Calculated properties

r2SCAN run on a Ga dangling bond (backed by three N) with added H near the interface of HfO2 on GaN(0001), 0.7 Å into the GaN from interface 1, the Ga face, (0001), of GaN against HfO2 (remark: one site in one model; shallow levels aren't counted; a lower structure may be missing; a form with H as a separate proton is probably lower) finished: stable charge state across the GaN band gap = 0.00 e
HSE06 on r2SCAN geometries run on additional Ni atom in organosilicate glass (SiCOH) containing one CH3 group for every three Si, charge -1, Fermi level at the gap centre, ⟨lowest-energy site⟩ averaged over the simulation cells (remark: not checked against measurements; the glass is a bond-switching model) finished: incorporation energy relative to an isolated Ni atom = 1.17 eV
r2SCAN+rVV10 run on hydroxylated α-Al2O3(0001), with 15.3 bridging OH per nm², reaction O-H* + AlMeCl2 → O-AlCl2* + CH4 (first ligand exchange), 1.37 nm² cell (remark: charges from the smooth valence density) finished: net Bader charge of the reacting H at the TS = 0.48 e, net Bader charge of the reacting Al at the TS = 2.46 e, net Bader charge of the reacting C at the TS = -0.57 e
HSE06 on r2SCAN+rVV10 geometries run on layered hexagonal phase of ZnO with a calcium cation fraction of 25%, constrained to stay flat, in-plane lattice fixed to that of wurtzite (0001) at +2% biaxial strain, one Zn36Ca12O48 special quasirandom structure (remark: not checked against measurements) finished: ΔE relative to the wurtzite film = 121.7 meV per formula unit
r2SCAN+rVV10//rev-vdW-DF2 run on Langmuir–Hinshelwood step NH3* + Cl* → NH2* + HCl* on the (111) surface of Ir precovered with 7.8 Cl per nm², in-plane cell area 1.03 nm² (remark: the same calculation in rev-vdW-DF2 missed its lab check on clean surfaces' barriers; the layer rearranges into a higher form than its reference, and a lower one may exist; the barrier may be too high, as the path starts above the reactants' lowest state; the search may have missed a lower arrangement of the layer) finished: activation barrier with respect to the separately adsorbed reactants = 1.98 eV, activation barrier for the back reaction starting from separately adsorbed products = 0.40 eV
HSE06 on r2SCAN geometries run on amorphous InGaZnO_x (In/Ga/Zn molar ratio 2/3/1), O atom (bonded to 2 In and 1 Ga at 1.83 to 2.13 Å), defect-free quenched configuration #6 (remark: such values missed their lab check; a learned potential made the glass) finished: ¹⁷O quadrupolar coupling constant C_Q = 5.22 MHz
r2SCAN ΔSCF on r2SCAN+rVV10 geometries run on bare Rh(111) slab, Cl atom (bonded to Mo, and to 2 Rh of the surface; one of 2 alike) of intact adsorbed MoCl5, θ = 1.01 nm⁻² (remark: its lab check passed, but had no case like this; includes a rearrangement of the slab) finished: Cl 2p3/2 BE (vs. EF, one-point calibration to experiment) = 198.59 eV
r2SCAN run on In-Ga-O in the amorphous phase (In:Ga at. ratio 1:2), O atom (bonded to 1 In and 2 Ga; 2.84 Å from the defect) at an O vacancy (charge +2; the missing O was bonded to 3 Ga; nearest metals Ga at 1.9 Å, Ga at 2.2 Å, Ga at 2.6 Å, In at 2.8 Å and Ga at 3.1 Å) (remark: not checked against measurements; a learned potential made the glass; includes a lasting rearrangement of the glass; without the cell's charged background, about 0.2 eV higher per unit of positive charge; with the core hole its sign may differ) finished: initial-state O 1s core-level binding energy shift relative to the O average in the defect-free film = -0.58 eV, initial-state oxygen 1s core-electron binding energy minus that of the same atom without the defect = -0.51 eV